First-principles data

| Compound | Space group | Case | Functional | Remark | Result | measured |
|---|---|---|---|---|---|---|
| monoclinic Rb<sub>2</sub>BiSbO<sub>4</sub> | C2, No. 5 | +3% uniaxial deformation along [100], cell otherwise fixed | RS-DDH+SOC | - | calculated bandgap 3.85 eV | - |
| tetragonal RuCo<sub>8</sub> | I4/mmm, No. 139 | - | MACE-MPA-0 (machine-learned potential) | - | C44 141.6 GPa; Poisson's ratio from the Hill-averaged bulk and shear moduli 0.276; polycrystalline longitudinal sound velocity 6.061 km s⁻¹; aggregate shear-wave velocity V<sub>S</sub> 3.374 km s⁻¹; Debye temperature (elastic) 498.3 K | - |
| In2Ga3As2Sb3 | R3m | -1% biaxial strain in the (10-10) plane | PET-OMAD-S (machine-learned potential) | without LO-TO splitting | maximum zone-center phonon frequency (no LO-TO splitting) 246 cm-1 | - |
| tetragonal LaCoAl<sub>5</sub> | P4/mmm, No. 123 | 3 GPa | HSE06 hybrid DFT | without LO-TO splitting | maximum zone-center phonon frequency (no LO-TO splitting) 401 cm-1 | - |
| triclinic ordered Zn<sub>0.2</sub>Cd<sub>0.8</sub>S<sub>0.6</sub>Te<sub>0.4</sub> | P1, No. 1 | - | r2SCAN meta-GGA | doubtful | static k value 10.3 | - |
| tetragonal SrMgAg<sub>5</sub> | I-4m2, No. 119 | +1.5% axial strain in the [001] direction | PET-OMAD-S (machine-learned potential) | - | ΔE vs. the undeformed cell 1.431 meV/atom; longitudinal stress in uniaxial tension (+) or compression (−) 1.492 GPa | - |
| Rh2O3(II)-type Ga<sub>2</sub>O<sub>3</sub> | - | - | DD-r2SCANH | - | calculated bandgap 5.40 eV | Ga2O3 (β, C2/m): band gap 5.0 eV |
| Pb3HgTe4 | Cmmm | - | DFT (PBEsol) | without LO-TO splitting | maximum zone-center phonon frequency (no LO-TO splitting) 116 cm-1 | - |